1. N substituting for O near the interface of Al2O3 on Al0.25Ga0.75N(0001), Ga-face (0001) Al0.25Ga0.75N/amorphous Al2O3 interface 1, 1.0 Å on the a-Al2O3 side, bonded to 2 Al + 1 Ga: HSE06 (remark: one site in one model; this method missed its lab check) isotropic N-14 hyperfine coupling of the atom with the most spin (charge state 0) 30.2 MHz